Simulation summary

* a-InZnO (In:Zn = 1:2), O atom (bonded to 1 In and 2 Zn; 3.54 Å from the defect) at an O vacancy (charge 0; the missing O was bonded to 1 In and 3 Zn; nearest metals Zn at 1.5 Å, Zn at 1.7 Å, Zn at 1.8 Å, In at 2.8 Å and In at 2.9 Å): HSE06 on r2SCAN geometries (remark: such values missed their lab check; a learned potential made the glass) ¹⁷O quadrupole coupling constant (C_Q) 3.36 MHz
* the reaction cyclo[CCCHCHCH]* → cyclo[CCCCHCH]* + H* on Si/Ti-terminated Ti5Si3(0001): harmonic transition-state theory on r2SCAN+rVV10//rev-vdW-DF2 (remark: the same calculation in rev-vdW-DF2 missed its lab check on barriers; run without spin, with rev-vdW-DF2's change with spin added; the program warned about an electronic state) base-10 logarithm of the forward reaction rate constant in s⁻¹ at 200 °C 0.0, base-10 logarithm of the forward reaction rate constant in s⁻¹ at 300 °C 2.2, base-10 logarithm of the forward reaction rate constant in s⁻¹ at 400 °C 3.8, base-10 logarithm of the per-site reverse rate constant in s⁻¹ at 300 °C and unit coverages -7.6
* H loss from Si3H8* to form SiH3SiHSiH3* and H* on the Si-terminated (111) facet of C54-type TiSi2 already bearing 5.9 I adatoms per nm², surface cell area 1.36 nm²: r2SCAN+rVV10//rev-vdW-DF2 (remark: the same calculation in rev-vdW-DF2 missed its lab check on clean surfaces' barriers; the surface itself rearranges; the layer rearranges into a higher form than its reference, and a lower one may exist; the layer has a lower arrangement that the search missed) activation energy of the reverse reaction from the separately adsorbed products 1.13 eV
* amorphous SiO2 with 4.1 OH per nm², band of the umbrella of CH3 bonded to C (mixed with the wag of CH2 bonded to C and O; 2 modes per cell) at the reacting site after the step O-H* + SiMe3(OEt) → O-SiMe2(OEt)* + CH4, 1.5 nm² cell: r2SCAN+rVV10 (remark: one small patch, and a learned potential made the glass; the product may have lower forms) proportion of the band due to the named motion 48 %
* rock-salt PbSe (Fm-3m), Ca on Pb's site: DD-RSH-CAM (remark: this method missed its lab check) only stable charge state q 0.00 e
* hydroxylated monoclinic HfO2(-111), with 2.3 terminal OH and 2.3 bridging OH per nm², those unreacted O-H bonds that were held in place (4 per cell) around the step O-H* + HfCp2Cl2 → O-Hf(C5H5)2Cl* + HCl, 1.3 nm² cell: finite-field PBEsol (remark: not checked against measurements; other bonds also changed, which the equation doesn't show; each bond is taken as a local mode) total IR int. of their str. modes (before step, out-of-plane E-field) 89 km/mol
* bixbyite In2O3 (Ia-3), Hf_In–F_i pair, charge +1, spin 1/2, on the In site with 6 O at a mean 2.19 Å, about C1 symmetry, nucleus: In with 6 O at 2.11 to 2.34 Å, 2.34 Å from the atom with the most spin: PBEsol on HSE06 geometries (remark: a lower, rearranged state exists; the sign means little, as η is near 1) e²Qq/h of ¹¹⁵In 139 MHz
* OH-terminated m-ZrO2(-111) (4.5 bridging OH nm⁻²), Zr atom (in Br3Zr; bonded to 3 Br, and to 3 O of the surface) of the adsorbed product of the step O-H* + ZrBr4 → O-ZrBr3* + HBr, coverage = 0.75/nm2: PBEsol ΔSCF on r2SCAN+rVV10 geometries (remark: not checked against measurements; the product may have lower forms; less sure for a transition metal in a compound) Zr 3d5/2 chemical shift referenced to the zirconium atom bonded to 4 Br in the free ZrBr4 molecule -2.34 eV
* surface reaction SiF* + H* → HF* + Si* on the Rh(100) surface: harmonic transition-state theory on RPBE//rev-vdW-DF2 200 °C forward rate constant per site at unit coverages, log10(k/s⁻¹) -9.6, 300 °C forward rate constant per site at unit coverages, log10(k/s⁻¹) -5.6, 400 °C forward rate constant per site at unit coverages, log10(k/s⁻¹) -2.8, base-10 logarithm of the per-site reverse rate constant in s⁻¹ at 300 °C and unit coverages 8.7
* BN in the cubic F-43m structure with 3.12% of the N atoms replaced by Ge (2.7×10²¹ cm⁻³), ordered neutral dopants, r2SCAN lattice parameters of the pristine host, site symmetry 3m, spin-orbit coupling neglected: LAK on r2SCAN geometries (remark: not checked against measurements; another form is close in energy, and other methods may prefer it) computed mean energy of the lowest minority-spin Ge p level in the gap (above the valence band edge) 2.10 eV, computed bottom of the lowest minority-spin Ge p level in the gap (above the valence band edge) 1.86 eV, computed top of the lowest minority-spin Ge p level in the gap (above the valence band edge) 2.34 eV, filling of the lowest minority-spin Ge p level in the gap 100 %, share on Ge of the lowest minority-spin Ge p level in the gap 35 %
* AlRu (Pm-3m), vacancy-mediated Y diffusion, substitutional on the Al site, paired with V_Al: r2SCAN (remark: a structure wasn't relaxed in its final electronic state) q_Bader(Y) at the transition state 1.46 e, Y magnetic moment at the saddle point 0 μB, V_rel (saddle point) 14.0 Å³, nearest yttrium-ruthenium distance at the transition state 2.68 angstrom, nearest yttrium-aluminum distance at the transition state 3.01 angstrom
* rutile MgF2 (P42/mnm), Pt_i: r2SCAN with HSE06 band edges (remark: a lower state may be missing) ZPL position for hole capture by a center of charge 0 5.10 eV, relaxation energy for hole capture in charge state 0 2.13 eV, average phonon energy for hole capture in charge state 0 42 meV, classical activation energy for non-radiative capture of a hole by the defect with charge 0 1.03 eV, spectral width of the emission at room temperature (h⁺ capture, initial q = 0) 0.86 eV
* Pt(111) clean surface, reaction MoCl5 → MoCl4* + Cl* (dissociative adsorption), 1.07 nm² surface cell: transition-state theory on rev-vdW-DF2//r2SCAN+rVV10 (remark: r2SCAN+rVV10 missed its lab check on barriers; its electronic state is in doubt) log10(k/s⁻¹) from the adsorbed state at 100 °C 10.7, log10(k/s⁻¹) from the adsorbed state at 200 °C 11.1, log10(k/s⁻¹) from the adsorbed state at 300 °C 11.4, log10(k/s⁻¹) from the adsorbed state at 400 °C 11.7
* reaction of W(OH)3Cl3 with H2O to form W(OH)4Cl2 and HCl in the gas phase: CCSD(T)//ωB97X-D3(BJ) (remark: the same calculation in ωB97M-V missed its lab check on transition metals' reaction enthalpies) ΔH of reaction at 298 K -7.1 kJ/mol
* ZnTe (F-43m), fully relaxed (111)[1-10] shear deformation: PBEsol true stress in shear at 1.4% strain 0.26 GPa, true stress in shear at 3.5% strain 0.66 GPa, true stress in shear at 7% strain 1.29 GPa, true stress in shear at 10.5% strain 1.87 GPa, true stress in shear at 14% strain 2.37 GPa, true stress in shear at 17.5% strain 2.79 GPa
* o-Hf0.5Zr0.5O2 layer with a TiN(111) electrode on each side, Ti atom (bonded to 3 N at 2.07 to 2.13 Å, 1 O at 2.16 Å and 1 Hf at 3.43 Å; 2.0 Å from the defect's centre; in the electrode's outer plane that the polarization points away from) at an O vacancy (1.4 Å outside the electrode's outer plane that the polarization points away from) in a stack: r2SCAN ΔSCF (remark: atoms' shifts narrowly missed their lab check; one small model of the interface; the stack's own moments are left out) change in the same atom's Ti 2p binding energy on introducing the defect -0.20 eV
* amorphous In-Zn oxide (In:Zn = 1:1), In atom (bonded to 5 O; 3.68 Å from the defect) at an O vacancy holding two H (charge 0; as two H on metals; the missing O was bonded to 2 In and 2 Zn; nearest metals Zn at 2.0 Å, In at 2.1 Å, Zn at 2.5 Å, In at 2.7 Å and In at 3.4 Å): HSE06 on r2SCAN geometries (remark: such values missed their lab check, which had only other elements; a learned potential made the glass; the structure isn't a minimum in HSE06) ¹¹⁵In quadrupolar coupling constant C_Q 133 MHz
* Si(100)-(2×1), with one H on each dimer atom, reaction Si-H* + GeBr4 → Si-GeBr3* + HBr (ligand exchange on a hydrogen-ended surface), 1.18 nm² cell: RPBE//r2SCAN+rVV10 (remark: not checked against measurements) activation energy Ea measured from the adsorbed state 2.01 eV, ETS relative to the separated reactants 2.38 eV, activation barrier for the reverse reaction, starting from the adsorbed products 1.95 eV, effective activation barrier E_eff (maximum height of any state above any preceding state, desorption included) 2.38 eV
* (01-12) surface of InF3, ligand transfer F* + AlCl3 → Cl* + AlFCl2, which hands Cl to a top In atom (originally bonded to 6 F), 1.17 nm² surface cell: r2SCAN+rVV10 Cl-In separation at the saddle point (bond formed in the reaction) 2.36 angstrom, Al-F separation at the saddle point (bond formed in the reaction) 1.77 angstrom, Al-Cl separation at the saddle point (bond broken in the reaction) 3.02 angstrom, F-In interatomic distance at the saddle point, shorter of two bonds the reaction breaks 2.23 angstrom, F-In distance at the transition state, a bond that the reaction breaks, longer of two 2.68 angstrom, ν_imag of the transition state (lower bound) 66 cm^-1
* wurtzite GaN with Sr on 16.7% of the cation sites and Sn on 16.7% of the cation sites, stress-free, one quasi-random Ga32Sr8Sn8N48 cell, lowest unconstrained path found for polarization reversal in 48 formula units: HSE06 on r2SCAN+rVV10 geometries (remark: not checked against measurements) activation barrier for ferroelectric switching 62.9 meV per formula unit
* the aqueous cleavage of the Si-O bond of SiF3-OSiH3 (a cluster model of SiO2) by HF2⁻, 2 further explicit waters, etchant at 1 mol/L, associative path: r2SCAN-D4/SMD//B3LYP-D4 (remark: this method missed its lab check) G_rel of the reactant complex (RC) at 25 °C, with the infinitely separated reactants set to zero 21.8 kJ/mol, Gibbs energy change from the separated reactants to the first intermediate (adduct) at 25 °C -19.7 kJ/mol, ΔG(TS2, Si–F formation + H transfer) vs. separated reactants at 25 °C -10.8 kJ/mol, second-intermediate free energy referenced to the free reactants (adduct, 25 °C) -20.0 kJ/mol, ΔG(separated reactants → TS3) at 25 °C with 2 H transfers in TS3 -15.7 kJ/mol, Int3 adduct free energy vs. free reactants (25 °C) -45.0 kJ/mol
* the gas-phase protolysis PtF6 + CH3SH → Pt(CH3S)F5 + HF: ωB97X-D3(BJ) internuclear separation of the reacting Pt–F bond in the first reactant 1.82 angstrom, Pt–F Mayer bond order in the first reactant (reacting bond) 0.93, Hirshfeld atomic charge on platinum in reactant 1 1.05 e, R_H–S (reacting bond in reactant 2) 1.34 angstrom, Mayer bond index for the H-S bond that reacts in the second reactant 0.98
* 2H-MoS2 (P63/mmc), Ti_Mo–V_S pair, 2H polytype, at the measured lattice, charge -2, atom: S with 1 Ti at 2.37 Å and 2 Mo at 2.37 Å, 2.4 Å from the defect: r2SCAN (remark: the vacancy's electrons may be shared out unevenly) S Bader charge q (ground state) -0.79 e, change in S Bader charge relative to the perfect crystal -0.17 e
* the aqueous cleavage of the Si-C bond of Si(OH)F2-CH3 (a cluster model of a low-k organosilicate) by F⁻ with NH4⁺, 3 further explicit waters, etchant at 1 mol/L, its parts already together, associative path: PBE0-D3(BJ)/SMD//B3LYP-D4 (remark: this method missed its lab check; the change with temperature is unreliable) log10 of the pseudo-first-order Eyring rate constant per bond in s⁻¹ at 80 °C and 1 mol/L preassociated etchant -11.4